Computed values

Task: estimate the SevenNet-l3i5 (machine-learned potential) result for GaSiSb (P-3m1) (remark: without LO-TO splitting).
Answer: top zone-centre optical mode 400 cm-1

Task: estimate the r²SCAN result for Cs2H6GeO6 (R-3, #148).
Answer: computed direct gap Eg,dir 4.746 eV

Task: estimate the r²SCAN result for Pt3Cu2 (P-3m1, #164).
Answer: density of states within about 0.2 eV of the Fermi energy 0.739 states/eV per atom

Q: What does r²SCAN give for Cu2CdSnSSe3 (Cm, #8) (uniaxial strain ε = +2% along [010])?
A: The unit cell dimension a is 8.178 Å, the lattice constant b is 8.346 Å, the c lattice constant is 6.903 Å, the density ρ is 5.465 g/cm³, the mean nearest-neighbour distance is 2.403 Å and the shortest Cu–neighbor distance in the first coordination shell is 2.284 Å.

Task: estimate the HSE result for InSbSnS (R3m) (remark: doubtful: it includes the strain energy of another functional's geometry).
Answer: E_form -0.22 eV per atom

Q: What does PBE0-1/3 give for CsYCdI6 (P312, #149)?
A: The lowest Γ-point phonon frequency excluding acoustic modes (imaginary reported as negative) is 25.39 cm-1.

Task: estimate the HSE result for SrPb2Te3 (Immm, #71).
Answer: mean atomic volume 35.7 Å^3/atom

Q: What does PBEsol+SOC give for Ta2CoNi3 (R-3m, #166)?
A: The density of states within about 0.4 eV of the Fermi energy is 1.214 states/eV per atom.

Q: What does LDA give for ScCo2Sn (Fm-3m)?
A: The total magnetic moment per atom is 0.25 μB/atom.
When it is measured, the saturation moment per atom is 0.255 μB (at 4.2 or 5 K).

Task: estimate the r²SCAN result for Pd2CuIn (P4/mmm, #123).
Answer: basal-plane ρλ 21.73 10⁻¹⁶ Ω m² and out-of-plane (c-axis) ρλ product 12.27 10⁻¹⁶ Ω m²

Q: What does r²SCAN give for TaNbWMo (F-43m)?
A: The electron-phonon coupling constant λ is 0.273 and the electron mean free path λ (300 K) is 15.14 nm.

Q: What does GGA-PBEsol give for ScCuNiSn (F-43m)?
A: The stiffness matrix element C44 is 77.75 GPa, the isotropically averaged Drude plasma energy is 3.882 eV, the ρ × λ (directional average) is 15.57 10⁻¹⁶ Ω m², the νH is 0.332, the longitudinal acoustic velocity (polycrystalline average) is 4.997 km/s and the polycrystalline transverse sound velocity is 2.506 km/s.

Task: estimate the GGA-PBEsol result for AlBNP (Pmm2, #25) (uniaxial strain ε = +1.2% along [001]).
Answer: density of states within about 0.2 eV of the Fermi energy 0.178 states/eV per atom, mean carrier speed at the Fermi energy 8.161 10⁵ m/s, isotropically averaged Drude plasma energy 5.614 eV and ρ × λ (directional average) 14.33 10⁻¹⁶ Ω m²

Q: What does r²SCAN give for VCo3Te4 (P-43m)?
A: The computed band gap is 0.00 eV.

Task: estimate the r²SCAN result for InYAuAg (F-43m, #216).
Answer: density ρ 10.08 g/cm³, mean nearest-neighbour distance 3.008 Å, unit cell dimension a 6.946 Å and average In-site bond length (8 nearest neighbors) 3.008 Å

Q: What does GGA-PBEsol give for Sb3AsNb4O16 (P1, #1)?
A: The GH is 28.72 GPa, the Young's modulus (Voigt–Reuss–Hill average) is 74.81 GPa, the νH is 0.302, the longitudinal acoustic velocity (polycrystalline average) is 4.296 km/s and the polycrystalline transverse sound velocity is 2.286 km/s.